[r2SCAN] monoclinic HfO2 [P21/c], Ba on Hf's site next to interstitial Cu, charge -1 (remark: such values missed their lab check): initial-state O 1s core-level binding energy shift relative to the pristine crystal for an atom 5.7 Å from the defect center = -0.50 eV
[r2SCAN] ordered Hf₀.₅Zr₀.₅O₂ [Pc], hydrogen–lanthanum defect pair (Hᵢ–La_Zr), polar orthorhombic phase, alternating Hf/Zr (001) layers, charge state 0 (remark: such values missed their lab check): initial-state O 1s core-level binding energy shift relative to the pristine crystal for an atom 1.2 Å from the defect center = 1.45 eV, initial-state O 1s core-level binding energy shift relative to the pristine crystal for an atom 2.1 Å from the defect center = -0.29 eV, initial-state O 1s core-level binding energy shift relative to the pristine crystal for an atom 2.3 Å from the defect center = -0.21 eV, initial-state O 1s core-level binding energy shift relative to the pristine crystal for an atom 2.5 Å from the defect center = -0.30 eV, initial-state O 1s core-level binding energy shift relative to the pristine crystal for an atom 2.8 Å from the defect center = -0.34 eV, initial-state O 1s core-level binding energy shift relative to the pristine crystal for an atom 2.9 Å from the defect center = 0.08 eV
[r2SCAN] monoclinic ZrO₂ [P2₁/c], gallium–gallium defect pair (GaZr–GaZr), defect charge of -2 (remark: such values missed their lab check): initial-state O 1s core-level binding energy shift relative to the pristine crystal for an atom 4.4 Å from the defect center = -0.79 eV
[r2SCAN] Cu₂O [Pn-3m], sodium–magnesium defect pair (NaCu–MgCu), defect charge of +1 (remark: such values missed their lab check): initial-state EB(defective) − EB(pristine) for O 1s, averaged over 2 atoms 1.7 Å from the defect center = 0.20 eV, initial-state EB(defective) − EB(pristine) for O 1s, averaged over 2 atoms 2.5 Å from the defect center = -0.03 eV, initial-state ΔEB(O 1s), defective minus perfect crystal, for a single atom 4.1 Å from the defect centre (lower signed value of 2 site types there) = 0.32 eV, initial-state ΔEB(O 1s) w.r.t. perfect crystal (one atom at r = 4.1 Å from defect center, higher-valued of 2 site types at this r) = 0.38 eV